crystal; space group; system; method; strain energy per atom [meV atom⁻¹]; shear stress component [GPa]
SiO₂; No. 20; +1.2% [100]/[010] shear strain; r2SCAN; 0.104; 0.206